When TlCuF<sub>2</sub> (No. 11) is calculated with r2SCAN+rVV10, the calculated direct band gap with SOC is 2.23 eV.
When Na<sub>4</sub>ZnP<sub>2</sub> (No. 166) is calculated with r2SCAN+rVV10, the effective hole mass parallel to the ab plane is 1.3 m₀ and the effective mass of holes in the c direction is 2.1 m₀.
When Lu<sub>3</sub>Ni<sub>5</sub>O<sub>12</sub> (No. 230) is calculated with r2SCAN+U, the net magnetization is 0.00 μB/atom.
When MnPd<sub>3</sub>Pt (No. 63) is calculated with DFT-r2SCAN, the mean Mn Bader volume is 10.4 Å^3, the mean Pd Bader volume is 15.8 Å^3 and the mean Pt Bader volume is 17.4 Å^3.
We ran DFT-r2SCAN on RhPd<sub>2</sub>Sn<sub>4</sub> (No. 166) and found that its real relative permittivity (n² − k²) at 633 nm is -1.2 and its imaginary dielectric function ε<sub>2</sub>(633 nm) is 21.
When Y<sub>2</sub>ScAgO (No. 123) is calculated with DFT-r2SCAN, the Y 4d orbital occupancy per atom is 2.1, the occupied Y 4d band centre relative to E<sub>F</sub> is -1.84 eV, the Sc 3d orbital occupancy per atom is 1.7, the occupied Sc 3d band centre relative to E<sub>F</sub> is -1.78 eV, the Ag 4d orbital occupancy per atom is 9.7 and the occupied Ag 4d band centre relative to E<sub>F</sub> is -4.87 eV.
We ran DFT-HSE06 on NaSrPuCl<sub>6</sub> (No. 163) and found that its calculated smallest direct gap is 3.70 eV.
We ran r2SCAN+U shifted to the HSE06 gap on Ba<sub>2</sub>YWO<sub>6</sub> (No. 166) and found that its n<sub>⊥c</sub> (λ = 589 nm) is 2.02 and its refractive index for 589 nm light polarised parallel to the c-axis is 2.04.
We ran DFT-r2SCAN on YRu2SiP (I4mm) and found that its C11 is 328 GPa, its C12 is 131 GPa, its C13 is 95.8 GPa, its C33 is 264 GPa, its C44 is 98.6 GPa and its C66 is 147 GPa.
We ran r2SCAN with spin–orbit coupling on Sr<sub>2</sub>Bi<sub>2</sub>O<sub>7</sub> (No. 74) and found that its valence-band spin-splitting energy is 0.00 meV, its spin-splitting parameter α of the valence band is 0.00 eV Å, its conduction-band spin splitting is 0.00 meV and its SOC-induced spin-splitting parameter α (conduction band) is 0.00 eV Å.
When Ce2PuTaN5 (Cmc21) is calculated with DFT-r2SCAN, the saturation magnetisation μ_0M_s is 0.53 T and the P(E<sub>F</sub>) is 98 %.
We ran DFT-r2SCAN on PrGa<sub>2</sub>Al<sub>2</sub> (No. 139) and found that its ρλ along the worst axis is 15.3 ×10⁻¹⁶ Ω m².
When RbTlMoBr<sub>6</sub> (No. 163) is calculated with r2SCAN+U+rVV10, the effective hole mass parallel to the ab plane is 12 m₀ and the effective mass of holes in the c direction is 31 m₀.
When K<sub>3</sub>HfS<sub>3</sub> (No. 12) is calculated with r2SCAN+rVV10, the energy above hull (E<sub>hull</sub>) is 62 meV/atom, the E<sub>coh</sub> is 4.17 eV/atom, the density ρ is 3.13 g/cm³ and the formation energy E<sub>f</sub> calculated with spin–orbit coupling (SOC) is -1.496 eV/atom.
When Li<sub>4</sub>CeSm<sub>3</sub>S<sub>8</sub> (No. 166) is calculated with DFT-r2SCAN, the separation of the two highest valence bands in the VBM spin channel is 1.81 eV and the ΔE to VB top of opposite spin is 1.80 eV.
When ScGeNbO6 (P42nm) is calculated with DFT-HSE06, the calculated energy gap is 3.65 eV.